According to DFT (PBEsol), SrAuCd intermetallic (Pnma, #62) (r2SCAN structure, axes b < a < c) has a ballistic conductance per unit area across the (001) plane of 0.374 ×10¹⁵ S/m², a ballistic conductance per unit area across the (100) plane of 0.359 ×10¹⁵ S/m², a ballistic conductance per unit area across the (010) plane of 0.447 ×10¹⁵ S/m², a ballistic conductance per unit area across the (110) plane of 0.460 ×10¹⁵ S/m², a ballistic conductance per unit area across the (101) plane of 0.365 ×10¹⁵ S/m² and a ballistic conductance per unit area across the (011) plane of 0.446 ×10¹⁵ S/m². At the r2SCAN meta-GGA level, β-PdBi2 (r2SCAN structure) (remark: without dispersion, so weakly bound layers or chains may lie too far apart; the lattice has imaginary phonons at 295 K in one or more functionals) shows a ballistic conductance per unit area across the (001) plane of 0.526 ×10¹⁵ S/m², a ballistic conductance per unit area across the (100) plane of 0.597 ×10¹⁵ S/m², a ballistic conductance per unit area across the (110) plane of 0.639 ×10¹⁵ S/m², a ballistic conductance per unit area across the (101) plane of 0.603 ×10¹⁵ S/m² and a ballistic conductance per unit area across the (111) plane of 0.638 ×10¹⁵ S/m². At the r2SCAN meta-GGA level, Y2Ni2Sn (Immm) (r2SCAN structure, axes a < b < c) shows a ballistic conductance per unit area across the (001) plane of 0.495 ×10¹⁵ S/m², a ballistic conductance per unit area across the (100) plane of 0.517 ×10¹⁵ S/m², a ballistic conductance per unit area across the (010) plane of 0.401 ×10¹⁵ S/m², a ballistic conductance per unit area across the (110) plane of 0.484 ×10¹⁵ S/m², a ballistic conductance per unit area across the (101) plane of 0.521 ×10¹⁵ S/m² and a ballistic conductance per unit area across the (011) plane of 0.434 ×10¹⁵ S/m². According to HSE06 hybrid DFT, CaNiN (calcium nickel nitride) (P42/mmc, #131) (r2SCAN structure) has a ballistic conductance per unit area across the (001) plane of 0.0616 ×10¹⁵ S/m², a ballistic conductance per unit area across the (100) plane of 0.616 ×10¹⁵ S/m², a ballistic conductance per unit area across the (110) plane of 0.751 ×10¹⁵ S/m², a ballistic conductance per unit area across the (101) plane of 0.552 ×10¹⁵ S/m² and a ballistic conductance per unit area across the (111) plane of 0.708 ×10¹⁵ S/m². At the r²SCAN + spin-orbit coupling level, Ta2Si (I4/mcm) (r2SCAN structure) shows a ballistic conductance per unit area across the (001) plane of 0.358 ×10¹⁵ S/m², a ballistic conductance per unit area across the (100) plane of 0.285 ×10¹⁵ S/m², a ballistic conductance per unit area across the (110) plane of 0.291 ×10¹⁵ S/m², a ballistic conductance per unit area across the (101) plane of 0.334 ×10¹⁵ S/m² and a ballistic conductance per unit area across the (111) plane of 0.334 ×10¹⁵ S/m². At the r²SCAN + spin-orbit coupling level, Hf2Pd intermetallic (Fd-3m, #227) (r2SCAN structure) (remark: it has a gap, or nearly one, in some functional, so may be no metal) shows a ballistic conductance per unit area across the (001) plane of 0.278 ×10¹⁵ S/m², a ballistic conductance per unit area across the (110) plane of 0.267 ×10¹⁵ S/m² and a ballistic conductance per unit area across the (111) plane of 0.270 ×10¹⁵ S/m². According to HSE06 hybrid DFT, Y3Pd2 intermetallic (R-3, #148) (r2SCAN structure) (remark: a lower, magnetic state may exist) has a ballistic conductance per unit area across the (0001) plane of 0.298 ×10¹⁵ S/m², a ballistic conductance per unit area across the (10-10) plane of 0.243 ×10¹⁵ S/m², a ballistic conductance per unit area across the (11-20) plane of 0.242 ×10¹⁵ S/m² and a ballistic conductance per unit area across the (10-11) plane of 0.252 ×10¹⁵ S/m². At the r²SCAN + spin-orbit coupling level, hexagonal ScRuSi (r2SCAN structure) shows a ballistic conductance per unit area across the (0001) plane of 0.388 ×10¹⁵ S/m², a ballistic conductance per unit area across the (10-10) plane of 0.0817 ×10¹⁵ S/m², a ballistic conductance per unit area across the (11-20) plane of 0.0807 ×10¹⁵ S/m² and a ballistic conductance per unit area across the (10-11) plane of 0.339 ×10¹⁵ S/m².